- Pb4CdTe5(1 0 0) slab (#12), 15.4 Å slab: HISS calculated band gap 1.09 eV